Computed values

NiH(tmeda)Cl adsorbed on Al-terminated NiAl(100), tmeda: tetramethylethylenediamine; rev-vdW-DF2; longest intra-adsorbate C-N bond length 1.50 Å; C-C bond length of the adsorbed species 1.53 Å; d(Ni–Cl) in the adsorbate 2.51 Å; d(Ni–H) in the adsorbate 1.69 Å